DFT results

Au-Cd compound Au2Cd3 (P-3m1, trigonal), (01-11) slab
functional: r2SCAN
specific surface energy: 0.64 J m⁻²

CaAg2Ge2 (calcium silver germanide) (I4/mmm, tetragonal), (101) slab
functional: r2SCAN
E_vac − EF: 2.99 eV

cubic cadmium sulfide (F-43m, cubic)
functional: a photodiode's simulation (drift-diffusion, with HSE06's gap and carriers and r2SCAN's spectrum)
bandwidth-efficiency product: 0.00 GHz
quantum efficiency η at λ = 850 nm: 0.00 %

SrNbO3 (strontium niobium oxide) (Pnma, orthorhombic), (101) slab
functional: r2SCAN
E_vac − EF: 2.76 eV

ordered Cd0.75Zn0.25Te (I-42m, tetragonal)
functional: HSE06
theoretical band gap: 1.71 eV

MgGeP2 (I-42d)
functional: first-order quasi-harmonic phonons in HSE06 (with r2SCAN's k-mesh correction)
vibrationally corrected HSE06 volume V at T = 300 K: 22.18 A^3/atom
fraction of the positive expansion contribution compensated by NTE modes (mode Grüneisen parameter γi < 0) at 300 K, calculated with HSE06: 27 %
lattice thermal expansion coefficient (1/a)(da/dT) at 300 K using HSE06: 6.6 10⁻⁶/K
axial TEC (1/b)(db/dT) at 300 K from HSE06: 6.6 10⁻⁶/K
c-axis CTE (HSE06, 300 K): -0.5 10⁻⁶/K
lowest principal CTE at 300 K (HSE06): -0.5 10⁻⁶/K

AgMgInSe3 (silver magnesium indium selenide) (Cm, monoclinic)
functional: r2SCAN+rVV10
cell volume per atom: 27.1 A^3/atom

Cs2SrC2O6 (R-3m, rhombohedral)
functional: rev-vdW-DF2
ΔEf: -2.11 eV per atom

ordered BeTe0.6Se0.4 (101) (C2, monoclinic)
functional: r2SCAN+rVV10
specific surface energy: 0.60 J m⁻²

RhSnS (P21/c)
functional: derived from AMSET without the carriers' screening of phonons (r2SCAN's bands fitted to HSE06's, with spin-orbit coupling), and from the phonons' Boltzmann equation (r2SCAN+rVV10)
dimensionless figure of merit at 600 K, optimised over electron concentration, with the phonon thermal conductivity scaled from 300 K: 0.256

V2Mn3Al (Cmmm), (100) surface
functional: r2SCAN
E_vac − EF: 4.71 eV

lithium aluminum disulfide (010) (Pna21, orthorhombic)
functional: r2SCAN
ionization potential (IP): 6.68 eV

Cs5Te3 (cesium telluride) (I4/m, tetragonal), (101) slab
functional: r2SCAN
specific surface energy: 0.20 J m⁻²

Cu2AgSbS4 (I-42m, tetragonal), temperature: 300
functional: Boltzmann equation in the hybrid HSE06
average lattice thermal conductivity at 300 K from the Boltzmann transport equation (HSE06): 1.78 W m-1 K-1
smallest principal value of the HSE06 BTE lattice thermal conductivity tensor at 300 K: 1.71 W m-1 K-1
κL,max/κL,min at 300 K (HSE06, BTE): 1.06
HSE06 mean relative line width of the phonon modes at 300 K from the Peierls-Boltzmann equation: 4.07 %
proportion of lattice thermal conductivity due to interband phonon tunnelling at 300 K (Boltzmann transport, HSE06): 6.78 %

CuHg2AlTe4 (copper mercury aluminum telluride) (Pmn21, orthorhombic)
functional: HSE06
lattice contribution to the a-axis thermal conductivity at 300 K (HSE06 + BTE): 1.68 W m-1 K-1
phononic thermal conductivity κph parallel to the crystallographic b axis at 300 K from the BTE at the HSE06 level: 1.14 W m-1 K-1
lattice thermal conductivity along the c axis at 300 K (BTE, HSE06): 1.47 W m-1 K-1
mean free path above which phonons carry half of the heat at 300 K (Boltzmann transport, HSE06): 111.6 nm
orientation-averaged phonon thermal conductivity at 300 K excluding phonon-isotope scattering (BTE with the HSE06 hybrid functional): 1.44 W m-1 K-1
τ_4ph⁻¹/τ_tot⁻¹ for heat-carrying phonons at T = 300 K (HSE06, Boltzmann equation): 20.7 %

Ta2BiO6F (Imma, orthorhombic)
functional: r2SCAN
total magnetic moment per atom: 0.00 Bohr magnetons per atom

HgCu2SiSeS3 (Cm, monoclinic)
functional: r2SCAN+rVV10
cell volume per atom: 19.7 A^3/atom

yttrium oxytelluride (C2/c, monoclinic), temperature: 300
functional: HSE06
largest principal value of the lattice thermal conductivity tensor at 300 K (HSE06, phonon BTE): 6.79 W m-1 K-1
orientation-averaged phonon thermal conductivity at 300 K excluding phonon-isotope scattering (BTE with the HSE06 hybrid functional): 5.18 W m-1 K-1
τ_4ph⁻¹/τ_tot⁻¹ for heat-carrying phonons at T = 300 K (HSE06, Boltzmann equation): 7.3 %
mean free path above which phonons carry half of the heat at 300 K (Boltzmann transport, HSE06): 8.6 nm
lattice contribution to the a-axis thermal conductivity at 300 K (HSE06 + BTE): 2.84 W m-1 K-1
phononic thermal conductivity κph parallel to the crystallographic b axis at 300 K from the BTE at the HSE06 level: 6.79 W m-1 K-1

ScGe2 (Cmmm)
functional: r2SCAN
ΔEf: -0.45 eV per atom

epsilon-titanium monoxide
functional: Meep, on r2SCAN
wire-grid extinction ratio (ER) at λ = 193 nm: 10.3 dB
wire grid polarizer transmission (193 nm): 55 %

Cu3PSe3S (Cm), (100) surface
functional: r2SCAN
remark: may be polar
specific surface energy: 0.38 J m⁻²

ordered Mg0.75Cd0.25Te (P-43m, cubic), temperature: 300, mass of: Cd, mass: 200.6
functional: Boltzmann equation in r2SCAN+rVV10, with Cd's mass set to 200.6
relative coherence contribution to the lattice thermal conductivity at 300 K (BTE, r2SCAN, one element's mass changed): 1.96 %
r2SCAN BTE 4ph share of heat-carrying phonon scattering at T = 300 K with mass substitution on one element: 19.3 %
mean free path Λ50 at which the normalized cumulative κ_lat reaches 0.5 (r²SCAN BTE, one element's mass modified, T = 300 K): 93.3 nm
BTE-calculated LTC along the a axis at 300 K using r2SCAN with one element assigned a different mass: 4.81 W m-1 K-1
b-direction κph at 300 K from the Peierls–Boltzmann equation at the r²SCAN level, with one element assigned a different atomic mass: 4.81 W m-1 K-1
r²SCAN Boltzmann transport lattice thermal conductivity κ_lat along c at 300 K with an artificial mass for one element: 4.81 W m-1 K-1

Sc-Zn-Ga compound Sc4ZnGa3 (Amm2, orthorhombic)
functional: r2SCAN
shear modulus: 48 GPa
Young's modulus E: 120 GPa

Li2SrAg2Sb2 (lithium strontium silver antimonide) (R-3m, rhombohedral)
functional: r2SCAN
shear modulus: 26 GPa
Young's modulus E: 64 GPa

Ba3Al3N5 (barium aluminum nitride) (C2/c, monoclinic), (100) slab
functional: r2SCAN
specific surface energy: 0.70 J m⁻²

eta6-Sn4Cu5 (C2, monoclinic)
functional: Meep, on r2SCAN
wire-grid extinction ratio (ER) at λ = 193 nm: 9.5 dB
wire grid polarizer transmission (193 nm): 26 %

Hf2CuGe2 (P4/mbm), (221) surface
functional: r2SCAN
specific surface energy: 1.47 J m⁻²

AgInSnS4 (Imma)
functional: r2SCAN+rVV10
density: 4.99 g cm⁻³
decomposition energy ΔEd (compound minus competing phases): -30 meV per atom
crystal binding energy relative to isolated atoms: 3.66 eV per atom
measured: AgInSnS4 (spinel, Fd-3m): density 4.923 g/cm³ (X-ray density)

Rh-Pd-Bi compound RhPd3Bi8 (P2/m, monoclinic), (110) slab
functional: r2SCAN+rVV10
specific surface energy: 0.68 J m⁻²

Y-Rh-Ga compound YRhGa (Pnma, orthorhombic)
functional: r2SCAN with the coupling to phonons
Sommerfeld coefficient γ (r2SCAN, SOC-corrected where applicable): 6.51 mJ/(mol K²)

Co-Ni compound Co7Ni2 (Cmcm, orthorhombic)
functional: r2SCAN, at 300 K with vibrations
mean atomic volume at T = 300 K (r²SCAN, lattice vibrations included): 10.74 A^3/atom

ordered CdSe0.75S0.25 (Pmn21, orthorhombic), gap: HSE06, wavelength: 248, period: 100, width: 30, height: 240
functional: r2SCAN+rVV10 with the gap of HSE06, with independent particles
film n at 248 nm: 2.89
film extinction coefficient at 248 nm: 1.29